Computed values

Compound	Functional	Remark	Shortest Ru-Ru bond length at the adsorbate/surface interface [Å]	Shortest interfacial O–Ru bond, adsorbate O to surface Ru [Å]	Longest ruthenium-oxygen bond length in the adsorbate [Å]	Intra-adsorbate O–H bond length [Å]
RuO3(OH) adsorbed on Ru(10-11)	rev-vdW-DF2	a bond is so stretched that an adsorbate may be little more than its pieces	2.55	1.86	2.08	0.98